DFT results

When the (110) facet of ScTiIrNi (space group F-43m, No. 216) (8.8 Å thick layer) is calculated with r2SCAN+rVV10, the work function is 3.94 eV.
We ran PBEsol on the (010) facet of YNiAl3 (space group Pnma, No. 62) (4.0 Å thick layer) and found that its work function is 3.87 eV.
We ran HSE06 on the (001) facet of NbRh8 (space group I4/mmm, No. 139) (5.7 Å thick layer) and found that its work function is 4.75 eV.
When a (100) film of Hf3Si (about 11 Å thick, with Mn for the outermost Hf) is calculated with HSE06, the work function is 3.94 eV.
When the (010) facet of SrAgAl2Si (space group Imm2, No. 44) (10.9 Å thick layer) is calculated with v2-sregTM, the work function is 3.68 eV.
We ran r2SCAN on a film with its surfaces parallel to the (100) planes of Au3InGaSb (~8 Å thick, indexed on the ordered crystal's axes, outermost In replaced by Pb) and found that its work function is 3.80 eV.
We ran HISS on the (110) facet of MoCu (space group P4/mmm, No. 123) (3.6 Å thick layer) and found that its work function is 4.31 eV.
We ran HSE06 on the (0001) facet of Mg3La (space group P63/mmc, No. 194) (10.5 Å thick layer) and found that its work function is 3.32 eV.
When the (001) facet of MgRh4Se8 (space group F-43m, No. 216) (10.4 Å thick layer) is calculated with PBEsol, the work function is 5.37 eV.
When the (001) facet of Ba2Pb (space group Pnma, No. 62) (5.3 Å thick layer) is calculated with rev-vdW-DF2, the work function is 1.90 eV.
When the (001) surface of TiMnSb (space group P4/nmm) (6.0 Å film) is calculated with PBEsol, the work function is 3.68 eV.
When the (100) facet of TiRhCu2 (space group I4/mmm, No. 139) (5.3 Å thick layer) is calculated with r2SCAN, the work function is 4.49 eV.